Computed values

We ran DFT-PBEsol on InMgH5 (space group Immm, No. 71) and found that its formation energy from the elements is 0.15 eV per atom. When ordered MnAl0.5In0.5 (space group P4/mmm, No. 123) is calculated with DFT-PBEsol, the wavenumber of the lowest-lying optical phonon at the Brillouin zone centre (negative if imaginary) is 148.4 cm-1. When NiSrO3 (space group P63mc, No. 186) ((11-20) biaxial strain, ε = -1.5%) is calculated with DFT-PBEsol, the volume per atom is 11.6 A^3/atom. We ran hybrid DFT (HSE06) on K2CaSe2 (space group P-3m1, No. 164) and found that its theoretical band gap is 2.93 eV. When Cu2SiS4 (space group I-42m) (on the lattice of Cu2SiSe4) is calculated with DFT (r2SCAN), the mean NN distance is 2.212 angstrom and the S-site bond length averaged over the 3 nearest neighbours is 2.277 angstrom. We ran SevenNet-0 (machine-learned potential) on TaCo2N3 (space group C2/m, No. 12) and found that its volume per atom is 8.8 A^3/atom. We ran r2SCAN+D3(BJ) on P4Te3 (space group R-3m, No. 166) and found that its volume per atom is 22.3 A^3/atom. We ran DFT (LDA) on ReF6 (space group R-3, No. 148) and found that its electronic density of states near the Fermi level (within about 0.2 eV) is 1.044 states/eV per atom, its spin polarisation in the vicinity of the Fermi level is 96.75 % and its largest single-site spin moment (m_max) is 0.744 μ_B.